Computed values

According to PBEsol on HSE06 geometries, a pair made of a vacancy on the O sublattice and a Li-on-Zn substitution in InGaZnO<sub>4</sub> [P2/m, no. 10] (Ga/Zn row ordering, q = 0, S = 1/2, O site with 3 In + 1 Zn neighbors (mean distance 2.12 Å), near-Cs symmetry) (remark: this charge is never the stable one) has a combined contribution of all gallium atoms to the net spin magnetisation of 0.04 electrons, a combined contribution of all indium atoms to the net spin magnetisation of 0.38 electrons, a combined contribution of all lithium atoms to the net spin magnetisation of 0.03 electrons, a combined contribution of all oxygen atoms to the net spin magnetisation of 0.52 electrons and a combined contribution of all zinc atoms to the net spin magnetisation of 0.03 electrons.